Computed values

a Zn vacancy with added 2 H near the interface of amorphous Al2O3 on amorphous InGaZn4O7, 2.4 Å into the amorphous InGaZn4O7 from interface 1 by HSE06 hybrid DFT (remark: one site in one model; includes a wider rearrangement of the stack; not checked against measurements) => energy gained by binding 2 separate interstitial H atoms from 6.9 Å into a-InGaZn4O7 (positive if bound), EF at the top of the a-InGaZn4O7 valence band -0.10 eV, binding energy relative to 2 separated H interstitials 6.9 Å deep in amorphous InGaZn4O7 (positive for binding), with the Fermi level at the a-InGaZn4O7 midgap 0.91 eV, binding energy of 2 H atoms relative to separate interstitials 6.9 Å into amorphous InGaZn4O7 (positive if bound), Fermi level at the amorphous InGaZn4O7 conduction-band edge 0.91 eV